| crystal | space group | system | method | remark | result |
|---|---|---|---|---|---|
| triclinic ReSeTe | P-1 | - | MS-B86bl | - | directionally averaged hole effective mass (harmonic mean) 0.596 m_e |
| Y3RuAl3Sn2 | P31m | - | hybrid DFT (HSE06) | - | average DOS within approximately ±0.4 eV of the Fermi level 0.220 states/eV per atom |
| orthorhombic Ta3Ir5 | Cmmm | neutral Ir vacancy (VIr) (site 1 of 3), iridium-rich, 32 atoms/cell | vdW-DF-C09 | doubtful: it includes the strain energy of another functional's geometry | formation enthalpy 3.00 eV |
| orthorhombic LaPdGaAl2 | Imm2 | (010) face, thickness t = 8.7 Å | DFT (PBEsol) | - | average DOS within approximately ±0.2 eV of the Fermi level 0.673 states/eV per atom |